DFT results

Q: What does PET-MAD-S 1.6 (machine-learned potential) give for Ba1 Sb2 (space group P2_1/m, monoclinic) (remark: doubtful: it relaxed to a cell whose proportions differ from the given one's by over 8%)?
A: The V/N is 36.2 Å³/atom.

Q: What does HSE06@PBE give for a sheet of BiSbTe3?
A: The electron affinity χ is 4.29 eV.